hexagonal GaN, complex formed by a N interstitial and an Al-on-Ga substitution, defect charge of +3 by r2SCAN (remark: such values missed their lab check) → initial-state shift in N 1s core-electron binding energy (ΔCEBE) from its perfect-crystal value, for a single atom 1.0 Å from the defect center 6.05 eV, initial-state N 1s BE shift vs. the perfect crystal (avg. of 3 atoms, 2.0 Å from defect center) 1.00 eV, initial-state shift in N 1s core-electron binding energy (ΔCEBE) from its perfect-crystal value, for a single atom 2.1 Å from the defect center 5.82 eV, initial-state shift in N 1s core-electron binding energy (ΔCEBE) from its perfect-crystal value, for a single atom 3.2 Å from the defect center 1.42 eV, initial-state N 1s BE shift vs. the perfect crystal (avg. of 2 atoms, 4.9 Å from defect center) 1.30 eV
c-BN, complex formed by a Si-on-B substitution and a Si-on-B substitution, defect charge of 0 by r2SCAN (remark: such values missed their lab check) → initial-state shift in N 1s core-electron binding energy (ΔCEBE) from its perfect-crystal value, for a single atom 1.4 Å from the defect center -0.72 eV, initial-state N 1s BE shift vs. the perfect crystal (avg. of 4 atoms, 2.2 Å from defect center) -0.17 eV, initial-state N 1s BE shift vs. the perfect crystal (avg. of 2 atoms, 2.7 Å from defect center) 0.20 eV, initial-state N 1s BE shift vs. the perfect crystal (avg. of 2 atoms, 2.8 Å from defect center) -0.08 eV